First-principles data

compound  symmetry  system  theory  remark  result
a-In-Zn-O (cation ratio In:Zn = 1:1)  -  O atom (neighbours Zn at 1.95 Å (which has 4 O), In at 2.07 Å (5 O), In at 2.13 Å (5 O); 3.56 Å from the defect) at an O vacancy (charge 0; the missing O was bonded to 1 In and 3 Zn; nearest metals In at 1.5 Å, Zn at 1.9 Å, Zn at 2.2 Å, Zn at 2.9 Å and Zn at 3.3 Å), broadening of 1 eV, energy axis shifted so the ZnO peak matches experiment  r²SCAN with a full core hole  such values missed their lab check; a learned potential made the glass  O K-edge absorption onset at a cross section of 0.25 Mb 531.04 eV; center of mass of the O K-edge XAS spectrum between 528 and 548 eV 538.49 eV; photon energy of the 1st of 3 absorption maxima at the oxygen K edge 533.2 eV; O K-edge photoabsorption peak location (no. 2 of 3) 536.7 eV; position of the 3rd of 3 oxygen K-edge X-ray absorption peaks 545.3 eV
zinc-blende CdTe  F-43m  F on Te's site, net spin 1 μB at charge 0 and 0 μB at charge -1  HISS  one charge is never the lowest (negative U); it has rearranged away from the named sites; one vibration describes it poorly; from an extrapolated curve; such barriers missed their lab check, and real ones can be far lower  Eb,p (classical, CC diagram, q = -1 before capture) 0.35 eV
amorphous In-Ga-Zn oxide (In:Ga:Zn = 2:1:2)  -  Zn atom (neighbours O at 1.92, 1.96 and 1.97 Å; H at 1.87 Å; nearest metal In at 2.96 Å; 1.87 Å from the defect) at an O vacancy holding one H (charge +1; as H on metal; the missing O was bonded to 2 In and 1 Zn; nearest metals In at 2.0 Å, Zn at 2.1 Å, In at 2.1 Å, Zn at 2.9 Å and Ga at 3.6 Å)  HSE06 on r²SCAN geometries  such values missed their lab check; a learned potential made the glass  ⁶⁷Zn NMR quadrupolar coupling parameter C_Q 27.2 MHz; ηQ 0.21
an N vacancy with added F near the interface of Al2O3 on GaN(0001)  -  0.9 Å into the GaN from interface 2, the N face, (000-1), of GaN against Al2O3  hybrid DFT (HSE06)  one site in one model; this method missed its lab check  +2/0 trap level above the GaN valence band edge 2.72 eV